Calculations on GdTaRu₄Si₃ (space group #129) with r2SCAN meta-GGA yield a magnetic moment of 0.00 μ_B/atom.
Calculations on RbLa₂AgSe₄ (space group #166) with r²SCAN+rVV10 yield a magnetic moment of 0.00 μ_B/atom.
With r2SCAN meta-GGA, we obtain for KIrF₆ (space group #84) a magnetic moment of 0.00 μ_B/atom.
Calculations on Rb₃V₂Cl₇ (space group #65) with r²SCAN+rVV10 yield a magnetic moment of 0.00 μ_B/atom.
With optB86b-vdW, we obtain for Nb₂Se₃S (space group #156) a magnetic moment of 0.00 μ_B/atom.
Calculations on VCl₃ (space group #15) with r²SCAN+U yield a magnetic moment of 0.00 μ_B/atom.
With r²SCAN+U, we obtain for FeHfF₆ (space group #2) a magnetic moment of 0.00 μ_B/atom.
Calculations on Ta2H (space group C2/m) with r2SCAN meta-GGA yield a magnetic moment of 0.00 μ_B/atom.
With r²SCAN+U, we obtain for Tl₂ThUO₆ (space group #225) a magnetic moment of 0.00 μ_B/atom.
Calculations on Na₂Cu₂TiSe₄ (space group #6) with GGA-PBE yield a magnetic moment of 0.00 μ_B/atom.
Calculations on BeAlBO₄ (space group #7) with HSE06 hybrid DFT yield a magnetic moment of 0.00 μ_B/atom.
Calculations on Na₄PdSe₃ (space group #71) with optB86b-vdW yield a magnetic moment of 0.00 μ_B/atom.
Calculations on Fe₃MoO₆ (space group #148) with r²SCAN+U yield a magnetic moment of 0.00 μ_B/atom.
With r2SCAN meta-GGA, we obtain for Hf₂Ni₂Bi (space group #65) a magnetic moment of 0.00 μ_B/atom.
Calculations on TiTaN₂ (space group #141) with r2SCAN meta-GGA yield a magnetic moment of 0.00 μ_B/atom.
Calculations on MoP₂O₇ (space group #2) with r²SCAN+U yield a magnetic moment of 0.00 μ_B/atom.